First-principles data

Crystal & System & Method & Remark & Result \\
\hline
oxygen vacancy with 2 incorporated hydrogen atoms near the interface of amorphous HfO2 on amorphous InGaZnO4 & depth in a-InGaZnO4 = 6.3 Å, relative to interface 1 & HSE06 hybrid DFT & one site in one model; the passivant doesn't stay bonded at the defect & net spin moment (charge state +3) 1 μB; largest Hirshfeld spin of one atom, on Ga (charge state +3) 0.21 μB \\
ZnO & missing zinc atom next to an aluminum substitutional on zinc (V_{Zn}–Al_{Zn}), ground-state configuration in each charge state & DD-r2SCAN & not checked against measurements & relaxation volume (charge -1, Fermi level at the valence band top) -3.1 Å³; relaxation volume (charge -1, Fermi level at the conduction band bottom) -5.6 Å³; slope of the formation energy with tensile biaxial strain in the (001) plane (charge -1, Fermi level at the valence band top) 10 meV/%; slope of the formation energy with tensile strain under uniaxial stress along [100] (charge -1, Fermi level at the valence band top, minimum over orientations) -7 meV/%; slope of the formation energy with tensile strain under uniaxial stress along [100] (charge -1, Fermi level at the valence band top, maximum over orientations) 10 meV/% \\
clean Si(001)-(2×1) with its surface layer replaced by Ge & reaction Si (adatom) + Ge (top layer) → Si (top layer) + Ge (adatom) (incorporation of an adatom), 2.36 nm² simulation cell & rev-vdW-DF2//r2SCAN+rVV10 & not checked against measurements & incorporation energy (negative if favourable) -0.29 eV \\
rearranged form of fluorinated rutile TiO2(110), with terminal F and bridging F, after adsorbing 7.0 HF per nm² & reaction HF(g) → HF(surface, split or whole), 1.15 nm² cell & rev-vdW-DF2//r2SCAN+rVV10 & not checked against measurements; a rebuilt layer, which a real surface needn't reach; sensitive to the slab's thickness & mean reaction energy (from zero up to this coverage) -0.82 eV; mean reaction energy (from 5.2 per nm² up to this coverage) -0.68 eV \\
gaseous Cu(acac)(CNMe) & name: (acetylacetonato)(methyl isocyanide)copper & ωB97X-D3(BJ) & - & Hirshfeld charge on the Cu atom 0.36 e; Hirshfeld charge on the acetylacetonato ligand -0.47 e; Hirshfeld charge on the methyl isocyanide ligand 0.11 e \\
amorphous InGaZnO_x (In/Ga/Zn molar ratio 2/2/1) & random atom, defects: none & r2SCAN ΔSCF & not checked against measurements; a learned potential made the glass & core-level Zn 2p binding-energy shift (relative to its element's mean in the defect-free film, mean over 16 sites) 0.02 eV; core-level Zn 2p binding-energy shift (relative to its element's mean in the defect-free film, lowest of 16 sites) -0.43 eV; core-level Zn 2p binding-energy shift (relative to its element's mean in the defect-free film, highest of 16 sites) 0.42 eV; scatter (1σ) of the core-level Zn 2p binding-energy shift (over 16 sites) 0.23 eV; core-level Zn 2p binding-energy shift (relative to its element's mean in the defect-free film, mean over the 10 sites where it's bonded to 4 O) 0.01 eV; core-level Zn 2p binding-energy shift (relative to its element's mean in the defect-free film, mean over the 6 sites where it's bonded to 5 O) 0.03 eV \\
a-SiO2 slab with 4.1 surface OH per nm² & full inhibitor layer of pyridine (bound by pyridine → pyridine*), inhibitor coverage 2.1 nm⁻² (molecules), 1.45 nm² cell & r2SCAN+rVV10 & one more molecule would fit; one patch of a glass that a learned potential made; the slab has a lower form; this layer may not form & mean Bader charge of a molecule's largest adsorbed fragment 0.08 e; change in the cell's dipole moment from the uninhibited surface (positive if its positive end points outward) 1.01 e Å \\
gaseous SiCl3(Me-amd)⁺ & doublet, cation of: trichloro(N,N'-dimethylacetamidinato)silane & ωB97X-D3(BJ) & - & smallest Cl-Si-N angle 87 degrees; largest Cl-Si-N angle 158 degrees; N-Si-N angle 62 degrees \\